{"compound": "MgTe2(201) surface", "space_group": "#58", "method": "r²SCAN", "E_surf [J/m²]": 0.4}
{"compound": "BaY2S4", "space_group": "#62", "system": "gap: HSE06, wavelength: 193, period: 100, width: 30, height: 150", "method": "an index that was given by hand", "remark": "a lower bound, with an index that was given by hand", "wire-grid polarizer extinction ratio at 193 nm [dB]": 64.4}
{"compound": "MgVS2", "space_group": "#166", "system": "temperature: 300, grain: 20, mass of: V, mass: 24.3", "method": "Boltzmann equation in r²SCAN+rVV10, with V's mass set to 24.3", "average frequency-normalised phonon broadening at 300 K from Boltzmann transport in r2SCAN with a modified mass for one element [%]": 1.02, "share of κ_lat due to interband phonon tunnelling at 300 K (r2SCAN, Boltzmann equation, mass substitution on one element) [%]": 1.68, "4-phonon to total scattering rate ratio τ_4ph⁻¹/τ_tot⁻¹ for heat-carrying modes with one element's mass rescaled (phonon BTE, r2SCAN, 300 K) [%]": 20.4, "mean free path Λ_50 at which the normalized cumulative κ_lat reaches 0.5 (r²SCAN BTE, one element's mass modified, T = 300 K) [nm]": 17.3}
{"compound": "CsGaP2", "space_group": "#67", "method": "r²SCAN", "rigidity modulus [GPa]": 17, "E [GPa]": 43}